Computed values

[NbO$_{2}$(OH)$_{3}$]²⁻(aq), distorted trigonal bipyramidal, singlet / ωB97M-V/SMD//B3LYP-D4 with no outer waters / intrinsic atomic orbital charge on Nb 1.75 e / mean intrinsic atomic orbital charge per hydroxide ligand -0.61 e / mean intrinsic atomic orbital charge per oxo ligand -0.96 e / intrinsic atomic orbital charge on the most positive H 0.375 e
[NbO(C$_{6}$H$_{5}$O$_{2}$)(OH)$_{2}$(H$_{2}$O)] in aqueous solution, distorted octahedral, singlet, ligand bound by 1 phenolic O and 1 phenolic OH, protonated at coordinated phenolic O; ligand, in any protonation state: catecholate / ωB97M-V/SMD//B3LYP-D4 with no outer waters / intrinsic atomic orbital charge on Nb 1.80 e / intrinsic atomic orbital charge on the catecholate ligand -0.42 e / mean intrinsic atomic orbital charge per hydroxide ligand -0.43 e / intrinsic atomic orbital charge on the oxo ligand -0.70 e / intrinsic atomic orbital charge on the water ligand 0.17 e / intrinsic atomic orbital charge on the most positive H 0.440 e
monoanion [NbOF(OH)$_{3}$(H$_{2}$O)]⁻ in water solution, S = 0 state in a distorted octahedral environment / ωB97M-V/SMD//B3LYP-D4 with no outer waters / intrinsic atomic orbital charge on Nb 1.84 e / intrinsic atomic orbital charge on the F ligand -0.63 e / mean intrinsic atomic orbital charge per hydroxide ligand -0.51 e / intrinsic atomic orbital charge on the oxo ligand -0.77 e / intrinsic atomic orbital charge on the water ligand 0.09 e / intrinsic atomic orbital charge on the most positive H 0.423 e
monoanion [NbO(C$_{4}$H$_{4}$O$_{6}$)(OH)$_{2}$]⁻ in water solution, distorted octahedral, singlet, ligand bound by 1 alcohol OH and 2 carboxyl O, protonated at alcohol O and coordinated alcohol O; ligand, in any protonation state: L-tartrate / ωB97M-V/SMD//B3LYP-D4 with no outer waters / intrinsic atomic orbital charge on Nb 1.80 e / intrinsic atomic orbital charge on the L-tartrate ligand -1.27 e / mean intrinsic atomic orbital charge per hydroxide ligand -0.42 e / intrinsic atomic orbital charge on the oxo ligand -0.69 e / intrinsic atomic orbital charge on the most positive H 0.428 e
[NbOCl$_{2}$(OH)$_{3}$]²⁻(aq), S = 0 state in a distorted octahedral environment / ωB97M-V/SMD//B3LYP-D4 with no outer waters / intrinsic atomic orbital charge on Nb 1.68 e / mean intrinsic atomic orbital charge per Cl ligand -0.73 e / mean intrinsic atomic orbital charge per hydroxide ligand -0.50 e / intrinsic atomic orbital charge on the oxo ligand -0.72 e / intrinsic atomic orbital charge on the most positive H 0.384 e